When a Si dangling bond (backed by three Si, a centre of the Pb family) near the interface of SiO2 with incorporated nitrogen on Si(001) (1.0 Å into the Si from interface 1, total charge 0, reaction: Si• + H2 → Si-H + H) is calculated with r²SCAN + harmonic transition-state theory (remark: one path at one site in one model; the released atom ends up bonded, not free; only H's modes are counted; no tunnelling; the same calculation in HSE06 missed its lab check), the kinetic isotope effect on the forward rate, hydrogen over deuterium (at 125 °C) is 4.0, the kinetic isotope effect on the forward rate, hydrogen over deuterium (at 400 °C) is 2.5, the kinetic isotope effect on the reverse rate, hydrogen over deuterium (at 125 °C) is 3.5 and the kinetic isotope effect on the reverse rate, hydrogen over deuterium (at 400 °C) is 2.1.
We ran r²SCAN + harmonic transition-state theory on ordinary oxygen site in the vicinity of the interface of amorphous SiO2 on amorphous InGaZnO4 (0.3 Å into the amorphous SiO2 from interface 1, total charge +1, reaction: O-H → H on another O, sought towards the channel's middle) (remark: one path at one site in one model; only H's modes are counted, with one too many at the saddle; no tunnelling; not checked against measurements) and found that its kinetic isotope effect on the forward rate, hydrogen over deuterium (at 125 °C) is 1.1, its kinetic isotope effect on the forward rate, hydrogen over deuterium (at 400 °C) is 1.1, its kinetic isotope effect on the reverse rate, hydrogen over deuterium (at 125 °C) is 1.2 and its kinetic isotope effect on the reverse rate, hydrogen over deuterium (at 400 °C) is 1.1.
We ran r²SCAN + harmonic transition-state theory on an O vacancy near the interface of SiO2 on the polar faces of 4H-SiC (0.9 Å into the amorphous SiO2 from interface 1, the Si face, (0001), of 4H-SiC against SiO2, total charge 0, reaction: Si-Si + H2O → Si-OH + H-Si) (remark: one path at one site in one model; the bonds that change differ from those named; an end point may not be fully relaxed; more than one step, with one saddle converged; only H's modes are counted; no tunnelling; not checked against measurements) and found that its kinetic isotope effect on the forward rate, hydrogen over deuterium (at 125 °C) is 5.3, its kinetic isotope effect on the forward rate, hydrogen over deuterium (at 400 °C) is 2.8, its kinetic isotope effect on the reverse rate, hydrogen over deuterium (at 125 °C) is 3.0 and its kinetic isotope effect on the reverse rate, hydrogen over deuterium (at 400 °C) is 2.0.
When a Si dangling bond (backed by three Si) near the interface of HfO2/SiO2 on Si(001) (0.6 Å into the Si from interface 4, the lower (001) face of Si against SiO2, total charge 0, reaction: Si• + H2O → Si-OH + H) is calculated with r²SCAN + harmonic transition-state theory (remark: one path at one site in one model; the released atom ends up bonded, not free; only H's modes are counted; no tunnelling; not checked against measurements), the kinetic isotope effect on the forward rate, hydrogen over deuterium (at 125 °C) is 6.7, the kinetic isotope effect on the forward rate, hydrogen over deuterium (at 400 °C) is 3.0, the kinetic isotope effect on the reverse rate, hydrogen over deuterium (at 125 °C) is 2.0 and the kinetic isotope effect on the reverse rate, hydrogen over deuterium (at 400 °C) is 1.7.